Calculated properties

CuN3 (copper(I) azide) in #141 / HSE06 with spin-orbit coupling where it matters, averaged at 300 K, over all directions / ⟨mh*⟩ (HSE06): 0.79 m₀
potassium chromium sulfide (KCr3S5) in #12 / r2SCAN+rVV10 / net magnetization: 0.00 Bohr magnetons per atom
RbIn7 in R-3m / DFT-r2SCAN / K0: 29 GPa
Mg2SnGeN4 in #31, lithium interstitial defect (Li_i) / the study of a defect (r2SCAN, against HSE06's band edges) / ΔHf of the defect at EF = E_VBM + Eg/2 in its most favorable growth limit: 0.40 eV / formation energy of the interstitial with the Fermi level at midgap, referenced to the pure element: -0.32 eV
intermetallic RhCu2Zn5 in #139 / r2SCAN+rVV10 / elastic shear modulus: 57 GPa / modulus of elasticity: 151 GPa
gadolinium nickel boride (GdNi12B6) in #166 / DFT-r2SCAN / ΔHf: -0.39 eV atom⁻¹
Cd2CoTeO6 in #14, neutral vacancy on the oxygen sublattice (V_O), oxygen-rich environment / r2SCAN+U / defect formation energy: 3.17 eV
scandium vanadium oxide (ScVO3) in #62 / DFT-HSE06 / calculated lowest direct bandgap: 2.73 eV
Be15RuO16 in Cm / DFT-r2SCAN / volumetric mass density: 3.52 g/cm³ / energy above the convex hull of competing phases: 158 meV/atom / cohesive energy: 6.09 eV atom⁻¹
holmium magnesium telluride (Ho2MgTe4) in #227 / DFT-r2SCAN / volumetric mass density: 5.90 g/cm³ / energy above the convex hull of competing phases: 9 meV/atom
HgO in P3221 / r2SCAN+rVV10 / net magnetization: 0.00 Bohr magnetons per atom
intermetallic Y7HfPd8Bi8 in #216 / DFT-r2SCAN / ΔHf: -0.97 eV atom⁻¹